r2SCAN meta-GGA run on orthorhombic Cu₂Nb (Immm, #71) (remark: doubtful: the k-mesh, or the interpolation on it, may be too coarse) finished: electronic density of states near the Fermi level (within about 0.2 eV) = 0.487 states/eV per atom, average electron speed at the Fermi level = 4.072 10⁵ m/s